First-principles data

Compound, Space group, Theory, Static dielectric constant, expt.
NaPbP, P63mc, r²SCAN+rVV10, 14.7, -
BiTeI, P3m1, r²SCAN+rVV10, 25.7, -
Hg2Ge2O5, C2, HSE06, 7.3, -
AuOCl, P21/c, r²SCAN+rVV10, 7.7, -
monoclinic Nd2Ti2O7, P21, r2SCAN, 37.1, "static permittivity = 36 (ceramic, microwave)"
La(CN2)Cl, P21/m, r2SCAN, 13.8, -
LiZnPS4, I-4, r2SCAN, 7.2, -
Li2GeO3, Pna21, r2SCAN, 6.3, Li2GeO3 (Cmc21): static permittivity = 9.5
Cs3Pb2F7, C2/c, r2SCAN, 12.1, -
BaLaGaO4, I4mm, r2SCAN, 35.8, -
Pb2SBr2, P-3m1, r²SCAN+rVV10, 36.2, -
Ca4BiSbO, I4mm, r2SCAN, 19.2, -